Calculated properties

| Formula | System | Theory | Remark | Result |
|---|---|---|---|---|
| (2×1) Ge(100) with one hydrogen atom chemisorbed on each atom of the surface dimers | etch step (*Ge)2(*GeH)GeH + N2O(g) → (*Ge)2GeH-O-*GeH + N2(g) (N2O inserting O into the Ge-Ge dimer bond), periodic slab with a lateral area of 1.28 nm² | r2SCAN+rVV10 | - | Δμ⊥ per cell (initial surface → TS, outward positive) -0.10 e Å; Hirshfeld partial charge on the reacting nitrogen in the transition state 0.12 e; Hirshfeld partial charge on the reacting oxygen in the transition state -0.11 e; change in perpendicular dipole moment per cell from the starting surface to the end of the step (positive towards the vacuum, any evolved gas removed) -0.10 e Å |
| Si0.5Ge0.5(100)-(2×1), with one F on each dimer atom | etch step F2(g) → F (on a further Si and a further Ge) + F (on a further Si), with the surface's Si-Ge parted (the first reaction of F2 near the Si-Ge dimer bond of (*GeF)(*Si)2SiF), near the site: one Ge that starts bonded to F at 1.75, Si at 2.40, Si at 2.47 and Ge at 2.44 Å, 1.22 nm² cell | r2SCAN+rVV10 | one random arrangement of the alloy | Δμ⊥ per cell (initial surface → TS, outward positive) -0.03 e Å; Hirshfeld partial charge on the reacting germanium in the transition state 0.18 e; Δμ⊥ per cell (initial surface → adsorbed products, outward positive) 0.01 e Å |